First-principles data

Task: estimate the vdW-DF-cx result for a sheet of HgIrCl6 (C2) (2 layers) (remark: doubtful).
Answer: workfunction 6.76 eV

Q: What does HSE06 give for the (10-10) surface plane of Ti5Ta (P-62m, no. 189) (13.0-Å-thick slab)?
A: The workfunction is 3.17 eV.

Q: What does PBEsol give for the (10-10) surface of CaCu2Ge (P63/mmc) (10.7 Å film)?
A: The workfunction is 3.34 eV.

Task: estimate the PBEsol result for the (100) surface of VPd5Au2 (I4/mmm) (9.8 Å film).
Answer: workfunction 5.04 eV

Task: estimate the PBEsol result for the (11-20) surface plane of Ag3Cu4 (R-3m, no. 166) (4.1-Å-thick slab) (remark: doubtful: the k-mesh, or the interpolation on it, may be too coarse).
Answer: workfunction 4.42 eV

Q: What does r2SCAN give for the (11-20) surface plane of Mg2InN (R-3m, no. 166) (8.0-Å-thick slab)?
A: The workfunction is 3.90 eV.

Q: What does r2SCAN+rVV10 give for the (001) surface of Mg8AuAl2 (Immm) (7.1 Å film)?
A: The workfunction is 4.07 eV.

Task: estimate the HSE06 result for the (001) surface plane of CaCuO2 (Cmcm, no. 63) (5.7-Å-thick slab).
Answer: workfunction 3.70 eV

Task: estimate the PBEsol result for the (110) surface plane of MgPd2Cu (Fm-3m, no. 225) (4.3-Å-thick slab).
Answer: workfunction 4.34 eV

Q: What does PBEsol give for the (010) surface plane of La3Pt2NiZnSn2 (Amm2, no. 38) (19.4-Å-thick slab)?
A: The workfunction is 2.76 eV.

Q: What does HSE06 give for the (010) surface plane of FePd6Au5 (Cmmm, no. 65) (11.9-Å-thick slab)?
A: The workfunction is 5.14 eV.

Task: estimate the rev-vdW-DF2 result for the (010) surface plane of NbPtGe (Pnma, no. 62) (9.8-Å-thick slab).
Answer: workfunction 4.75 eV